Simulation summary

DFT-PBEsol predicts that a neutral O interstitial in Mg3Pd (P63cm) (24-atom cell, Mg-rich) has a ΔE_f of -3.78 eV.

PET-OMAD-S (machine-learned potential) predicts that a neutral missing lanthanum atom (VLa) (site 1 of 2) in La8Sn5Te (I-4, #82) (28 atoms per supercell, pure elements as reference) has a ΔE_f of 1.94 eV.

DFT-HSE06 predicts that a neutral missing selenium atom (VSe) (next to 2 Ti and 1 W) in W2TiMoSe8 (Pmm2, #25) (24 atoms per supercell, pure elements as reference) (remark: doubtful: it includes the strain energy of another functional's geometry) has a ΔE_f of 1.86 eV.

DFT-HSE06 predicts that a neutral La vacancy in La4Rh3 (I-43d) (28-atom cell, La-rich) (remark: doubtful: it includes the strain energy of another functional's geometry) has a ΔE_f of 2.90 eV.

PET-OMat-S (machine-learned potential) gives a neutral Sc vacancy in Mg2Sc6C (Fm-3m) (36-atom cell, from the pure elements) a ΔE_f of 2.14 eV.

DFT-r2SCAN gives a neutral missing chromium atom (VCr) in AgCr4AlS8 (F-43m, #216) (28 atoms per supercell, pure elements as reference) (remark: not the ground state) a ΔE_f of 4.79 eV.

SevenNet-l3i5 (machine-learned potential) gives a neutral Ti-on-Al antisite (8-fold site) in TiCo2Al3 (P4/mmm) (24-atom cell, from the pure elements) a ΔE_f of 0.16 eV.

MACE-MPA-0 (machine-learned potential) predicts that a neutral O vacancy (site 2 of 4) in SrNb7O9 (P4/mmm) (34-atom cell, from the pure elements) has a ΔE_f of 5.93 eV.

OFR2 gives a neutral copper-on-aluminum antisite (CuAl) (next to 4 Al and 8 Cu) in Cu7GaAl4 (P-1, #2) (24 atoms per supercell, pure elements as reference) (remark: doubtful: it includes the strain energy of another functional's geometry) a ΔE_f of 0.07 eV.

r2SCAN+rVV10 predicts that a neutral interstitial helium atom (He_i) in Cu2InO4 (I41/a, #88) (28 atoms per supercell, pure elements as reference) (remark: doubtful: it includes the strain energy of another functional's geometry) has a ΔE_f of 2.62 eV.

MS2 predicts that a neutral missing tin atom (VSn) in SnGe14C (P3m1, #156) (64 atoms per supercell, pure elements as reference) (remark: doubtful: it includes the strain energy of another functional's geometry) has a ΔE_f of 1.32 eV.

DFT-r2SCAN gives a neutral missing titanium atom (VTi) (site 1 of 2) in ZrTi2GeO8 (Cmm2, #35) (48 atoms per supercell, pure elements as reference) a ΔE_f of 16.05 eV.